Simulation summary

KLiCdS2 [P3m1] | PET-MAD-S 1.6 (machine-learned potential) (remark: without LO-TO splitting) | highest-frequency Γ mode without LO–TO splitting: 325 cm⁻¹
osbornite (TiN), (111) in-plane biaxial strain of -1% | GFN1-xTB (tight binding) (remark: without LO-TO splitting) | highest-frequency Γ mode without LO–TO splitting: 296 cm⁻¹
Li2PbGeSe4 [I-42m] | DFT-PBEsol (remark: without LO-TO splitting) | highest-frequency Γ mode without LO–TO splitting: 362 cm⁻¹
AlB2-type TiB$_{2}$ [P6/mmm], (10$\bar{1}$0) in-plane biaxial strain of +2.4% | DFT-HSE06 (remark: without LO-TO splitting) | highest-frequency Γ mode without LO–TO splitting: 921 cm⁻¹